Simulation summary

GaAu3Ba2 (Pmm2, #25)
functional: HSE06 hybrid DFT
energy of formation: -0.67 eV per atom

LaPt2Si2 (I4/mmm)
functional: SevenNet-0 (machine-learned potential)
volume: 18.6 Å³ per atom

ordered Ga0.5Al0.5As (Pmc21, #26)
functional: HSE06 hybrid DFT
calculated smallest direct gap: 1.840 eV

NbTiPb2O6 (P4/mmm, #123), biaxially strained by -1% in the (001) plane
functional: HISS
volume: 12.4 Å³ per atom

ZrS2 (P63mc), +2% uniaxial strain along [11-20]
functional: PET-OMat-S+D3(BJ) (machine-learned potential)
lowest optical phonon at the zone centre (negative if imaginary): 29.27 cm⁻¹

In2AgPSe2 (I-4m2, #119)
functional: TPSS
volume: 27.9 Å³ per atom

Ge6SiC (R3m), -1% uniaxial strain along [0001]
functional: r2SCAN meta-GGA
lattice constant a: 3.828 Å
lattice constant c: 37.03 Å
density: 5.045 g/cm³
mean distance to the nearest neighbour: 2.242 Å
shortest distance from Si to its first shell of neighbours: 1.882 Å
longest distance from Si to its first shell of neighbours: 1.882 Å

MoPdNi2Ge2 (P4mm), -1% uniaxial strain along [001]
functional: r2SCAN meta-GGA
mean transverse strain: 0.419 %

Mg2Rb2PSb (P4mm, #99)
functional: GW (G₀W₀@r2SCAN)
calculated smallest direct gap: 2.170 eV

AuRbS2O8 (P-1, #2)
functional: DFT (PBEsol)
calculated band gap: 1.98 eV

CsFrBr2Cl2 (P-1, #2)
functional: B3PW91
remark: doubtful: it includes the strain energy of another functional's geometry
energy of mixing from FrBrCl and CsBrCl in the C2/m structure: 0.002 meV/atom

ZnCdMgSe3 (Imm2, #44)
functional: PET-MAD-S 1.6 (machine-learned potential)
volume: 25.8 Å³ per atom

Bi4Al2Ga3Sb (P1, #1)
functional: r2SCAN meta-GGA
energy of formation: -0.05 eV per atom

PbPd2Mn (Fm-3m, #225)
functional: DFT (PBEsol)
energy of formation: -0.11 eV per atom

HgBe3S3Se (P3m1, #156)
functional: BLYP+U
bulk modulus: 65 GPa

Li3Fr2Br5 (C2/m, #12)
functional: r2SCAN meta-GGA
mean distance from Br to its nearest neighbour: 2.514 Å

NbMo3S4Se2Te2 (P3m1)
functional: r2SCAN+D3(BJ)
density of states within about 0.4 eV of the Fermi level: 0.342 states/eV per atom
shear modulus (Hill average): 30.98 GPa
Young's modulus (Hill average): 77.54 GPa
elastic constant C11: 164.9 GPa
elastic constant C12: 62.68 GPa
elastic constant C13: 10.75 GPa

Al2GaScN4 (Pmm2, #25), biaxially strained by +4.5% in the (001) plane
functional: DFT (PBEsol)
volume: 11.8 Å³ per atom

CsKZn2P2 (P-3m1)
functional: PET-OMat-S (machine-learned potential)
shear modulus (Hill average): 22.96 GPa
Young's modulus (Hill average): 56.56 GPa
elastic constant C11: 100.2 GPa
elastic constant C12: 28.03 GPa
elastic constant C13: 9.58 GPa
elastic constant C33: 48.13 GPa

ordered Mg0.75Zn0.25O (C2/m, #12)
functional: mBJ
calculated smallest direct gap: 5.566 eV

Bi2Ge2O7 (C2/m, #12)
functional: DFT-LDA
calculated smallest direct gap: 1.993 eV

LaRuRh2B (P4/mmm), on the lattice of ScRuRh2B
functional: revTPSS
density of states within about 0.2 eV of the Fermi level: 0.605 states/eV per atom

PtTa5 (C2/m, #12), biaxially strained by +1.5% in the (100) plane
functional: r2SCAN+D3(BJ)
density of states within about 0.2 eV of the Fermi level: 0.626 states/eV per atom
energy relative to the unstrained cell: 7.226 meV/atom
mean in-plane stress, positive in tension: 4.418 GPa

GaAgMgSe3 (Cm, #8)
functional: HSE06 hybrid DFT
calculated band gap: 1.25 eV